Computed values

Compound  Symmetry  System  Method  Result
SbAsSe3(010)  P2_1/c  -  r2SCAN+rVV10  surface energy 0.2 J m⁻²
scandium zirconate  P-1  -  r2SCAN+rVV10  elastic shear modulus 81 GPa; modulus of elasticity 213 GPa
Zr3MgN  Pm-3m  interstitial boron  r2SCAN  binding energy of a single interstitial B atom 0.45 eV; relaxation volume of one B interstitial 7.5 Å^3; difference in total cell magnetic moment (with minus without one interstitial B atom) 0.00 Bohr magnetons
MnBi7Sb24Se48  Cm  -  HSE06  calculated band gap 0.0 eV
BiGdBr6  C2  -  HSE06  calculated band gap 4.4 eV
MnNi3Mg3O8  R-3m  -  r2SCAN+U  atomic volume 10 Å³ per atom
URbI6  R-3  -  r2SCAN+rVV10  calculated band gap 1.2 eV
Sr3Li4Si2N6  C2/m  -  r2SCAN+rVV10, without spin-orbit coupling, over all directions  average electron effective mass 0.74 m_0